Calculated properties

- Au3Bi3In2Sn [P3m1], +2% biaxial strain in the (0001) plane: PBE (remark: doubtful) total energy per atom referenced to zero strain 3.861 meV atom⁻¹
- 4H-germanium, under +5.4% shear between [1$\bar{1}$00] and [11$\bar{2}$0]: PET-MAD-S 1.6 (machine-learned potential) total energy per atom referenced to zero strain 7.695 meV atom⁻¹, shear stress τ 2.080 GPa
- D022-TiGa$_3$ [I4/mmm], uniaxially strained by -3% along [110]: PET-OMat-S (machine-learned potential) total energy per atom referenced to zero strain 9.948 meV atom⁻¹, applied uniaxial stress (σ > 0 for tension) -7.194 GPa
- GeSi$_2$N$_4$ [Cc], biaxially strained by -1% in the (001) plane: MACE-MPA-0 (machine-learned potential) total energy per atom referenced to zero strain 3.135 meV atom⁻¹, ⟨σ$_∥$⟩ (tension positive) -4.906 GPa